Calculated properties

B1 N1, B recoil, hexagonal BN structure, atom with 3 N neighbours, 192 atoms at 0 K, lattice from r2SCAN+rVV10, recoil direction [0.37 -1 0.63 0.62] (58° from a bond), passing 0.6 Å from the N atom 4.1 Å along the path, one run with a 39.1 eV recoil | RPBE on r2SCAN geometries (remark: not checked against measurements; run without spin, though a magnetic state lies lower) | stored energy of the relaxed damage 15.18 eV
Ga1 P1 [F-43m, no. 216], Ga recoil, E_PKA = 14.3 eV, one run, T = 0 K, 144 atoms, CN = 4 (P), initial velocity ≈3° off [110] and 38° off the PKA→bonded neighbor vector, impact parameter b = 0.2 Å to Ga 3.9 Å ahead | HSE06 on r2SCAN geometries (remark: not checked against measurements) | stored energy of the relaxed damage 6.54 eV
InGaAs2, recoiling Ga atom, CuAu-ordered zinc blende structure, bonded to 4 As, 144-atom cell at 0 K, kicked about 3° off [111], 5° from pointing at a bonded neighbour, on a line that passes 0.2 Å from the As atom 2.5 Å ahead, one trajectory after a recoil of 13.1 eV | r²SCAN (remark: not checked against measurements) | stored energy of the relaxed damage 3.52 eV
Mo1 S2, S recoil, 2H polytype (3 Mo neighbours), 150-atom box at 0 K on the r2SCAN+rVV10 lattice, knock-on velocity parallel to [-1 0.04 0.96 0.42], 4° from head-on at a bonded neighbour, clearing the Mo atom 2.4 Å ahead by 0.2 Å, single 24.8 eV knock-on run | RPBE on r2SCAN geometries (remark: not checked against measurements) | stored energy of the relaxed damage 5.89 eV